HfZrZn₆ (P6̄m2), (0001) face, top layer ZrZn₃, then HfZn₃ by r²SCAN -> work function 3.83 eV
Bi₀.₇₅Y₀.₂₅VO₄ (I4₁/amd), chemically disordered alloy by r²SCAN -> mixing energy 1.9 meV/atom, alloy interaction parameter 0.062 eV per shared site, calculated density 5.78 g/cm3, relative volume of mixing ΔV_mix/V_Vegard 0.0 %
Ba₂CrO₄ (Pnma), (100) face, top layer O (out of BaO), then Ba (out of BaO) and Ba by r²SCAN+U -> ESS − EV (filled surface states) 0.30 eV, average surface stress (fxx + fyy)/2 (positive in tension) 0.3 N/m
zinc-blende InP (F-43m), Zn on In's site next to a vacancy of In by HSE (remark: Zn_In–v_In can rearrange into a lower defect; v_In can rearrange into a lower defect) -> association energy (Fermi energy at the conduction band edge, > 0 is attractive) -0.75 eV